Simulation summary

Formula, System, Functional, Remark, Result
Σ29 (520)[001] symmetric tilt grain boundary in CsCl-type IrAl, -, r2SCAN + Landauer transport, this method missed its lab check on pure metals' clean boundaries; may not be converged, areal resistance 10.4 fΩ m²; average reflection probability R 76.7 %; Landauer G/A 0.07341 ×10¹⁵ S/m²
asymmetric 46.4° grain boundary (12 -11 5)/(16 -3 -5) (Σ29) in fluorite CoSi2, -, LAK + Landauer transport, the same calculation in r2SCAN missed its lab check on pure metals' clean boundaries; a lower structure may exist, areal resistance 2.13 fΩ m²; mean electron reflection probability for incidence from the (12 -11 5) grain 63.4 %; mean electron reflection probability for incidence from the (16 -3 -5) grain 62.6 %; Landauer G/A 0.2958 ×10¹⁵ S/m²
bcc Mo(001) / fcc Ir(001) junction, "written bottom/top, 10:13 surface unit cells matched, mismatch strain up to 0.8%, each crystal twisted by 15° from the previous one (close-packed rows)", PBEsol + SOC + Landauer transport, the same calculation in r2SCAN missed its lab check; an idealized interface, "areal resistance 1.35 fΩ m²; average electron reflection coefficient, incident from the bottom Mo 60.5 %; electron reflection coefficient R (mean), top Ir side incidence 73.7 %; Landauer G/A 0.4976 ×10¹⁵ S/m²"
rock-salt ZrN(001) / bcc W(110) junction, "written bottom/top, 4:6 surface unit cells matched, mismatch strain up to 1.8%, each crystal twisted by 11° from the previous one (close-packed rows)", PBEsol + Landauer transport, the same calculation in r2SCAN missed its lab check on sharp joins of pure metals; an idealized interface, "areal resistance 2.71 fΩ m²; average electron backscattering probability at the interface for incidence from the lower ZrN 74.7 %; electron reflection coefficient R (mean), top W side incidence 70.1 %; Landauer G/A 0.2667 ×10¹⁵ S/m²"
the bcc W(110) / 12.3 C atoms per nm² / bcc W(110) junction, "listed from the bottom up, close-packed rows parallel", PBEsol + Landauer transport, the same calculation in r2SCAN missed its lab check on sharp joins of pure metals; an idealized interface, areal resistance 1.26 fΩ m²; average reflection probability R 52.8 %; Landauer G/A 0.4204 ×10¹⁵ S/m²
Σ19 (331)[1-10] symmetric tilt grain boundary in rock-salt HfN, -, PBEsol + SOC + Landauer transport, the same calculation in r2SCAN missed its lab check on pure metals' clean boundaries, areal resistance 1.23 fΩ m²; average reflection probability R 58.4 %; Landauer G/A 0.4730 ×10¹⁵ S/m²
fcc-Rh(111)/F/fcc-Rh(111) with an interfacial F areal density of 3.6 nm⁻², "bottom-up layer sequence, 0° between close-packed rows, leads aligned with one another", r2SCAN + Landauer transport, this method missed its lab check on sharp joins of pure metals; an idealized interface; it has moments that may be an artifact, areal resistance 0.170 fΩ m²; average reflection probability R 26.9 %; Landauer G/A 1.587 ×10¹⁵ S/m²
Σ5 coincidence-site-lattice boundary in fcc aluminum with boundary plane (210) and symmetric tilt about [001], -, LAK + Landauer transport, the same calculation in r2SCAN missed its lab check, areal resistance 0.449 fΩ m²; average reflection probability R 38.3 %; Landauer G/A 0.8541 ×10¹⁵ S/m²
(11-24)[1-100] symmetric tilt GB in hcp Hf, -, PBEsol + SOC + Landauer transport, the same calculation in r2SCAN missed its lab check; may include another fault beside the boundary; a lower structure may exist; may depend on the cell's size; the boundary is a wide layer, areal resistance 3.36 fΩ m²; average reflection probability R 65.4 %; Landauer G/A 0.1947 ×10¹⁵ S/m²
(31-44) twin boundary in WC-type WC, -, LAK + Landauer transport, the same calculation in r2SCAN missed its lab check on pure metals' clean boundaries, areal resistance 6.72 fΩ m²; average reflection probability R 58.5 %; Landauer G/A 0.08705 ×10¹⁵ S/m²
"Al replacing Ni at an asymmetric grain boundary of CsCl-type NiAl (Σ = 75, boundary planes (3 -4 0) and (2 -11 10), misorientation angle 52.2°)", "most stable configuration found, antisite areal density 3.25 nm⁻²", PBEsol + Landauer transport, the same calculation in r2SCAN missed its lab check on pure metals' clean boundaries; may not be converged, areal resistance 0.738 fΩ m²; mean electron reflection probability for incidence from the (3 -4 0) grain 43.1 %; mean electron reflection probability for incidence from the (2 -11 10) grain 43.5 %; Landauer G/A 0.5864 ×10¹⁵ S/m²
interface joining the (111) face of fcc copper to the (110) face of Os2Al3-type Ru2Al3, "written bottom/top, 12:2 surface unit cells matched, mismatch strain up to 2.6%, each crystal twisted by 11° from the previous one (close-packed rows)", LAK + Landauer transport, the same calculation in r2SCAN missed its lab check on sharp joins of pure metals; an idealized interface, "areal resistance 1.74 fΩ m²; average electron reflection coefficient, incident from the bottom Cu 71.9 %; mean electron reflection probability, upper Ru2Al3 side 37.3 %; Landauer G/A 0.3138 ×10¹⁵ S/m²"
C40-VSi2(0001)/Cl (7 nm⁻²)/C40-VSi2(0001) structure, "bottom-up layer sequence, 0° between close-packed rows", LDA + Landauer transport, the same calculation in r2SCAN missed its lab check on sharp joins of pure metals; an idealized interface; its magnetic state is unsure, areal resistance 6.86 fΩ m²; average reflection probability R 75.1 %; Landauer G/A 0.1095 ×10¹⁵ S/m²
C54 TiSi2(001) / about 5 Å of melt-quenched TaN / C54 TiSi2(001) junction, "the lowest in energy of 3 small samples, listed from the bottom up, close-packed rows parallel, with a the shortest axis and c the longest", r2SCAN + Landauer transport, this method missed its lab check on sharp joins of pure metals; a learned potential made the glass; the film is partly ordered; the film has reacted with the leads, areal resistance 4.24 fΩ m²; average reflection probability R 69.6 %; Landauer G/A 0.1640 ×10¹⁵ S/m²
the Σ83 (119)[1-10] symmetric tilt grain boundary in fcc Cu, -, LAK + Landauer transport, the same calculation in r2SCAN missed its lab check; may depend on the cell's size, areal resistance 0.112 fΩ m²; average reflection probability R 11.2 %; Landauer G/A 0.9925 ×10¹⁵ S/m²
asymmetric 52.2° grain boundary (3 -4 0)/(2 -11 10) (Σ75) in fcc Ir, -, r2SCAN + Landauer transport, this method missed its lab check, areal resistance 0.587 fΩ m²; mean electron reflection probability for incidence from the (3 -4 0) grain 54.6 %; mean electron reflection probability for incidence from the (2 -11 10) grain 53.9 %; Landauer G/A 0.9253 ×10¹⁵ S/m²
hcp Ru(0001) / Si-terminated fluorite CoSi2(111) junction, "listed bottom to top, 16:9 surface-cell match, strain ≤ 2.1%, close-packed rows parallel", r2SCAN + Landauer transport, this method missed its lab check on sharp joins of pure metals; an idealized interface, "areal resistance 1.51 fΩ m²; average electron reflection coefficient, incident from the bottom Ru 75.1 %; mean electron reflection probability, upper CoSi2 side 50.5 %; Landauer G/A 0.4152 ×10¹⁵ S/m²"
asymmetric 33° intergranular boundary (-1 -4 5 14)/(-1 -5 6 13) in Ru (hcp), -, r2SCAN + Landauer transport, this method missed its lab check, areal resistance 0.683 fΩ m²; mean electron reflection probability for incidence from the (-1 -4 5 14) grain 54.4 %; mean electron reflection probability for incidence from the (-1 -5 6 13) grain 54.7 %; Landauer G/A 0.7986 ×10¹⁵ S/m²
fcc Ir(111) / D513 Ni2Al3(11-20) junction, "written bottom/top, 11:2 surface unit cells matched, mismatch strain up to 2.6%, each crystal twisted by 2° from the previous one (close-packed rows)", PBEsol + Landauer transport, the same calculation in r2SCAN missed its lab check on sharp joins of pure metals; an idealized interface, "areal resistance 1.41 fΩ m²; average electron reflection coefficient, incident from the bottom Ir 79.7 %; mean electron reflection probability, upper Ni2Al3 side 32.1 %; Landauer G/A 0.3954 ×10¹⁵ S/m²"
MnP-type NiSi(010) / 4 atomic planes of bcc Ta(110) / bcc W(110) junction, "layers named in order from the bottom, domain matching 3:11:12 in surface cells, strain within 0.9%, close-packed rows offset in azimuth by 7° then 29° relative to the preceding layer", LAK + Landauer transport, the same calculation in r2SCAN missed its lab check on sharp joins of pure metals; an idealized interface; a lower structure may exist, "areal resistance 3.66 fΩ m²; average electron backscattering probability at the interface for incidence from the lower NiSi 65.6 %; electron reflection coefficient R (mean), top W side incidence 73.4 %; Landauer G/A 0.1896 ×10¹⁵ S/m²"
O at 7.5 atoms per nm² sandwiched by MnP-type PtSi(010) on either side, "bottom-up layer sequence, 0° between close-packed rows", LAK + Landauer transport, the same calculation in r2SCAN missed its lab check on sharp joins of pure metals; an idealized interface; a lower structure may exist, areal resistance 4.33 fΩ m²; average reflection probability R 64.8 %; Landauer G/A 0.1497 ×10¹⁵ S/m²
Σ17(410)[001] symmetric tilt interface in a bicrystal of fcc Ag, -, LAK + Landauer transport, the same calculation in r2SCAN missed its lab check, areal resistance 0.120 fΩ m²; average reflection probability R 9.44 %; Landauer G/A 0.7887 ×10¹⁵ S/m²
N-terminated rock-salt TiN(111)/fcc Al(111) interface, "stack given from the bottom up, maximum strain 3%, parallel close-packed rows", LAK + Landauer transport, the same calculation in r2SCAN missed its lab check on sharp joins of pure metals; an idealized interface, "areal resistance 1.99 fΩ m²; average electron backscattering probability at the interface for incidence from the lower TiN 72.3 %; electron reflection coefficient R (mean), top Al side incidence 71.7 %; Landauer G/A 0.3619 ×10¹⁵ S/m²"
the superlattice extrinsic stacking fault on (1 1 1) with displacement vector 1/3[-1 -1 2] on each of two planes in L12 Al3Sc, -, LAK + Landauer transport, the same calculation in r2SCAN missed its lab check on pure metals' clean boundaries, areal resistance 0.848 fΩ m²; average reflection probability R 31.5 %; Landauer G/A 0.3715 ×10¹⁵ S/m²